First-principles data

BaEu2CoO5 (space group Immm) was studied in r²SCAN+U, where its EFG tensor eigenvalue Vzz for Ba equals 8.31 ×10²¹ V/m², its electric field gradient asymmetry η at the barium nucleus equals 0.94, its Ba quadrupolar coupling magnitude equals 47.4 MHz, its Ba NQR frequency ν_NQR (highest line) equals 27.0 MHz, its EFG tensor eigenvalue Vzz for Co equals -10.0 ×10²¹ V/m² and its electric field gradient asymmetry η at the cobalt nucleus equals 0.60.
In0.5Al0.5P/GaAs0.8125P0.125Sb0.0625 on GaAs(110) was studied in HSE06+SOC (remark: the electron barrier from the first layer into the second and hole barrier from the first layer into the second missed their lab checks), where its CBM of GaAs₀.₈₁₂₅P₀.₁₂₅Sb₀.₀₆₂₅ relative to In₀.₅Al₀.₅P equals -0.172 eV.
Within r²SCAN with hybrid band edges, an a-CaO/Si stack (remark: a learned potential made the glass; this method failed its lab check) is found to have an electron barrier height of 1.379 eV.
Measurements on In on SiO2 find a work of adhesion of 0.208 J/m² (429 K, liquid metal, in ultrahigh vacuum, sessile drop). In(101) on SiO2(111) (α-cristobalite structure) was studied in r²SCAN+rVV10 (remark: this method failed a lab check: a work of adhesion's change between two substrates), where its ideal work of separation equals 0.20 J m⁻² and its Wad (capped at 2γ_metal) equals 0.20 J m⁻².